Compound & System & Functional & Remark & Energy above the polar orthorhombic phase (Pca2_1) [meV per formula unit] \\
\hline
antipolar orthorhombic (Pbca) Hf₀.₂₅Zr₀.₇₅O₂ doped with 6.25 cat.% Sc, charge-compensated by oxygen vacancies on 1.56% of the O sites & 0 GPa, Zr₂₃Hf₇Sc₂O₆₃ quasirandom supercell, single configuration & r2SCAN+rVV10 & not checked against measurements & -11.9 \\